Computed values

Crystal; Symmetry; Case; Method; 3D percolation barrier for lithium vacancy hopping, computed with a machine-learning force field (MLFF) [eV]
LiNi2O4; Imma, #74; ion: Li, by: vacancy, directions: 3; a learned potential (on structures that it relaxed and DFT didn't); 0.54